At the PBEsol level, Y-substituted ZrO2 in the tetragonal P42/nmc structure (12.5% of cation sites, filled layer by layer in adjacent planes normal to the polar phase's c axis) with charge-balancing vacancies on 3.12% of the O sublattice (Zr28Y4O62 supercell, zero stress) (remark: the tetragonal cell is distorted, and is tetragonal only on average; the cell is held, and may deform if free; the atoms moved further after the cell was relaxed, which leaves some stress) shows a mean optical permittivity of 5.37.

At the LDA level, polar orthorhombic (Pca21) ZrO2 with Y on 3.12% of the cation sites and Nb on 3.12% of the cation sites (stress-free, one quasi-random Zr30YNbO64 cell) (remark: not checked against measurements) shows a mean optical permittivity of 5.52.

At the r2SCAN+rVV10 level, Hf0.5Zr0.5O2:Sr (Pca2₁, 6.25% cation-site substitution, 3.12% of O sites vacant for charge balance) ((111) film, biaxial strain ε = +2%, one quasi-random cation arrangement in a Hf15Zr15Sr2O62 cell) (remark: not checked against measurements) shows a mean optical permittivity of 4.76.

At the LDA level, HfO2:In (Pca2₁, 18.8% cation-site substitution, 4.69% of O sites vacant for charge balance) (zero stress, one Hf26In6O61 special quasirandom structure (SQS)) (remark: not checked against measurements; the polar phase is strongly distorted) shows a mean optical permittivity of 5.06.

At the HSE06 level, HfO2:Co (Pca2₁, 9.38% cation-site substitution, 4.69% of O sites vacant for charge balance) (zero stress, one Hf29Co3O61 special quasirandom structure (SQS)) (remark: not checked against measurements) shows a mean optical permittivity of 4.34.

According to PBEsol, tetragonal (P42/nmc) HfO2 with Si on 3.12% of the cation sites (stress-free, one quasi-random Hf31SiO64 cell) (remark: not checked against measurements; the cell is held, and may deform if free) has a mean optical permittivity of 5.13.

According to r2SCAN+rVV10, monoclinic (P21/c) ZrO2 with Ge on 12.5% of the cation sites, with the dopants filling adjacent cation planes in turn, normal to the polar phase's a axis (stress-free, Zr28Ge4O64 cell) (remark: not checked against measurements) has a mean optical permittivity of 4.83.

At the PBEsol level, tetragonal (P42/nmc) Hf0.5Zr0.5O2 with Y on 6.25% of the cation sites and compensating vacancies on 1.56% of the O sites (clamped to the polar phase's (111) plane at 0% biaxial strain, in its own lowest orientation, one quasi-random Hf15Zr15Y2O63 cell) (remark: not checked against measurements) shows a mean optical permittivity of 5.30.